DFT results

According to DFT-PBEsol, cubic BaSrScSbO6 (space group #216) has a K0 of 153 GPa. According to PET-OMat-S (machine-learned potential), orthorhombic WMo2C3 (space group #38) has a K0 of 355 GPa. According to DFT-PBEsol, orthorhombic YSc2InN4 (space group #47) has a K0 of 191 GPa. At the DFT-HSE06 level, tetragonal Sr2PdAgN (space group #123) shows a K0 of 59 GPa.